Within DFT-LDA, WH (tungsten monohydride) (P63/mmc, no. 194) (remark: without LO-TO splitting) is found to have a highest phonon wavenumber at q = 0 (without LO–TO splitting) of 1068 1/cm.
LaPdP (F-43m) was studied in DFT (PBEsol) (remark: without LO-TO splitting), where its highest phonon wavenumber at q = 0 (without LO–TO splitting) equals 197 1/cm.
Within DFT (PBEsol), ordered Cs0.5Rb0.5S (Pmc21, no. 26) (remark: without LO-TO splitting) is found to have a highest phonon wavenumber at q = 0 (without LO–TO splitting) of 457 1/cm.
CsTiO6Cl (P312, no. 149) (under biaxial strain of +2.4% in the (0001) plane) was studied in DFT (PBEsol) (remark: without LO-TO splitting), where its highest phonon wavenumber at q = 0 (without LO–TO splitting) equals 709 1/cm.
Within DFT (PBEsol), TaMoIr2 (I-4m2, no. 119) (remark: without LO-TO splitting) is found to have a highest phonon wavenumber at q = 0 (without LO–TO splitting) of 206 1/cm.
Within HSE06 hybrid DFT, Ga3BN2P2 (P3m1, no. 156) (remark: without LO-TO splitting) is found to have a highest phonon wavenumber at q = 0 (without LO–TO splitting) of 897 1/cm.
Within DFT (PBEsol), TaNbCo6Al4 (I4/mmm, no. 139) (-2.25% biaxial strain parallel to (001), zero out-of-plane strain) (remark: without LO-TO splitting) is found to have a highest phonon wavenumber at q = 0 (without LO–TO splitting) of 443 1/cm.
Within r2SCAN meta-GGA, CaLa2Ga3 (P4/mmm, no. 123) ([001] axis strained uniaxially by -2.4%) (remark: without LO-TO splitting) is found to have a highest phonon wavenumber at q = 0 (without LO–TO splitting) of 186 1/cm.
Within rVV10, SO3 (sulfur trioxide) (P21/c, no. 14) (+3% biaxial strain parallel to (010), zero out-of-plane strain) (remark: without LO-TO splitting) is found to have a highest phonon wavenumber at q = 0 (without LO–TO splitting) of 1426 1/cm.
Within r2SCAN+D3(BJ), HfZrSe2Te2 (C2/m, no. 12) (under biaxial strain of -2.4% in the (100) plane) (remark: without LO-TO splitting) is found to have a highest phonon wavenumber at q = 0 (without LO–TO splitting) of 241 1/cm.
AgInSTe (I212121, no. 24) was studied in DFT (PBEsol) (remark: without LO-TO splitting), where its highest phonon wavenumber at q = 0 (without LO–TO splitting) equals 282 1/cm.
SrNiSi (P4/nmm, no. 129) was studied in DFT (PBEsol) (remark: without LO-TO splitting), where its highest phonon wavenumber at q = 0 (without LO–TO splitting) equals 359 1/cm.